Computed values

formula; space group; system; functional; remark; result
LiSiNO; Pca21; (100) surface, 7.9 Å film; PBEsol; doubtful: it includes the strain energy of another functional's geometry; surface energy 1.64 J/m²
LaSi₂TaO₈; I-4m2; (100) slab, 10.3-Å-thick slab; PBEsol; -; "mean distance to the nearest neighbour 1.739 Å; distance between the film's outermost nuclei 9.273 Å; shortest distance between two atoms 1.598 Å"
CuAl2-type chromium diantimonide; I4/mcm; (101) slab, 10.8-Å-thick slab; PBE; -; "mean distance to the nearest neighbour 2.747 Å; distance between the film's outermost nuclei 9.258 Å; shortest distance between two atoms 2.708 Å"
Ga3As2Sb; Imm2; (010) surface, 18.5 Å film; HSE06@PBE; -; electron affinity 3.74 eV
CrB-type calcium monosilicide; -; (001) slab, 11.7-Å-thick slab; PBEsol; doubtful: it includes the strain energy of another functional's geometry; surface energy 0.91 J/m²
MoTaSe₃Te; P3m1; neutral Mo antisite on the Se site (site 1 of 3), supercell size: 24 atoms; rev-vdW-DF2; -; density of states within about 0.4 eV of the Fermi level 0.304 states/eV per atom
hexagonal Laves phase Os₂Y; -; (10-10) slab, 4.5-Å-thick slab; vdW-DF; -; work function 2.53 eV
In₃Sc₄N₇; C2/m; Cd atom occupying an In lattice site (site 1 of 2), site fraction 1/6; PET-OMAD-S+D3(BJ) (machine-learned potential); -; substitution energy 1.34 eV
1T-titanium(IV) telluride; P-3m1; neutral Ti monovacancy, supercell size: 27 atoms; vdW-DF-cx; -; density of states within about 0.4 eV of the Fermi level 0.510 states/eV per atom
InAlSrS₄; Ama2; -; PET-OMat-S+D3(BJ) (machine-learned potential); -; "transverse speed of sound in a polycrystal 2.549 km/s; elastic Debye temperature 291.9 K"
Ag2AlGaSe4; I-4; neutral Se vacancy, 40-atom cell, from the pure elements; RPBE; doubtful: it includes the strain energy of another functional's geometry; formation energy 2.30 eV
C54 titanium digermanide; -; (100) slab, 3.7-Å-thick slab; revPBE; -; work function 3.87 eV